Computed values

crystal	case	functional	remark	result
a-InGaZnO<sub>4</sub> at a low density of 4.75 g/cm³	O atom (bonded to 2 In and 2 Zn; 2.76 Å from the defect) at an O vacancy (charge 0; the missing O was bonded to 3 In; nearest metals In at 1.7 Å, In at 1.9 Å, In at 2.0 Å, Zn at 3.1 Å and Zn at 3.4 Å)	LAK on r2SCAN geometries	such values missed their lab check; a learned potential made the glass	oxygen-17 quadrupolar coupling C_Q -1.70 MHz
amorphous In-Ga-Zn oxide (In:Ga:Zn = 10:1:1)	O atom (bonded to 4 In at 2.14 to 2.23 Å), defect-free, quenched sample 4	r2SCAN with semicore states	such values missed their lab check; a learned potential made the glass	oxygen-17 quadrupolar coupling C_Q 1.34 MHz
amorphous oxide with a metal composition of In:Ga:Zn = 3:1:2	O atom (bonded to 3 In and 1 Zn at 2.10 to 2.35 Å), pristine structure from quench run 2	HSE06 on r2SCAN geometries	such values missed their lab check; a learned potential made the glass; the sign means little, as η is near 1	oxygen-17 quadrupolar coupling C_Q -1.47 MHz
amorphous In-Ga-Zn oxide (In:Ga:Zn = 1:1:2)	O atom (bonded to 1 In and 2 Ga; 3.40 Å from the defect) at an O vacancy holding two H (charge +2; as one H on metal and a hydroxyl; the missing O was bonded to 1 In and 3 Zn; nearest metals Zn at 2.0 Å, Zn at 2.0 Å, In at 2.1 Å, Zn at 2.4 Å and Zn at 3.6 Å)	LAK on r2SCAN geometries	such values missed their lab check; a learned potential made the glass	oxygen-17 quadrupolar coupling C_Q 3.72 MHz
amorphous indium zinc oxide with an atomic In:Zn ratio of 1:1	O atom (bonded to 3 In and 2 Zn; to 2 In and 2 Zn without the defect; 2.60 Å from the defect) at an O vacancy holding two H (charge 0; as two H on metals; the missing O was bonded to 4 In; nearest metals In at 2.1 Å, In at 2.2 Å, In at 2.2 Å, In at 2.3 Å and Zn at 3.5 Å)	HSE06 on r2SCAN geometries	such values missed their lab check; a learned potential made the glass	oxygen-17 quadrupolar coupling C_Q -3.04 MHz
In<sub>2</sub>O<sub>3</sub> (amorphous)	O atom (bonded to 4 In; 3.68 Å from the defect) at interstitial H (charge +1; as a hydroxyl; nearest metals In at 2.9 Å, In at 2.9 Å, In at 2.9 Å, In at 3.1 Å and In at 3.1 Å)	r²SCAN	such values missed their lab check; a learned potential made the glass	oxygen-17 quadrupolar coupling C_Q -2.87 MHz; quadrupolar asymmetry parameter η<sub>Q</sub> 0.47
amorphous In-Ga-Zn oxide (In:Ga:Zn = 2:1:1)	O atom (bonded to 2 In and 1 Ga; 3.85 Å from the defect) at an O vacancy holding one H (charge -1; as H on metal; the missing O was bonded to 1 In, 1 Ga and 1 Zn; nearest metals In at 2.2 Å, In at 2.6 Å, Ga at 3.3 Å, Zn at 3.6 Å and Ga at 3.8 Å)	HSE06 on r2SCAN geometries	such values missed their lab check; a learned potential made the glass; it may ionize in a larger cell; metals trap two of the electrons, and in HSE06 such forms are almost never as stable as charge +1; includes a lasting rearrangement of the glass	oxygen-17 quadrupolar coupling C_Q 5.04 MHz
amorphous indium gallium oxide with an atomic In:Ga ratio of 1:2	O atom (bonded to 2 In and 2 Ga; 2.68 Å from the defect) at interstitial H (charge -1; as H on metal; nearest metals Ga at 1.8 Å, In at 1.9 Å, In at 2.7 Å, Ga at 2.9 Å and Ga at 3.4 Å)	r²SCAN	such values missed their lab check; a learned potential made the glass; usually not the lowest form at this charge	oxygen-17 quadrupolar coupling C_Q -2.17 MHz; quadrupolar asymmetry parameter η<sub>Q</sub> 0.50